Formula	Space group	Case	Functional	Volume per atom [Å³ per atom]
Li2SrTa2S7	I4/mmm	-	DFT (PBEsol)	19.7
InNbC<sub>2</sub>	#186	-	PET-MAD-S 1.6+D3(BJ) (machine-learned potential)	15.2
InB<sub>2</sub>As<sub>3</sub>	#42	-	DFT (LDA)	20.0
La<sub>2</sub>NiZnSb<sub>4</sub>	#115	at 8 GPa	DFT (PBEsol)	22.0